| Compound | Symmetry | System | Functional | Remark | Principal ⁷³Ge hyperfine value (smallest in size) [MHz] | Principal ⁷³Ge hyperfine value (middle in size) [MHz] | Principal ⁷³Ge hyperfine value (largest in size) [MHz] |
|---|---|---|---|---|---|---|---|
| zinc-blende SiGe | - | nickel dopant on a silicon site (Ni(Si)), an ordered alloy, charge -2, spin 1, about C3v symmetry, nucleus: Ge with 1 Ni at 2.33 Å and 3 Si at 2.37 Å, 2.33 Å from the atom with the most spin | HSE06 hybrid DFT | rough, as it's sensitive to the k-mesh; the isotropic part lacks core polarization | 6.35 | 6.35 | 6.39 |
| diamond-cubic Ge | Fd3̄m, #227 | sulfur-boron pair (S(Ge)–B(Ge)), at the measured lattice, charge 0, spin 1/2, about Cs symmetry, nucleus: Ge with 4 Ge at 2.44 to 2.45 Å, 3.95 Å from the atom with the most spin | HSE06 hybrid DFT | the isotropic part lacks core polarization | -18.2 | -18.9 | -24.2 |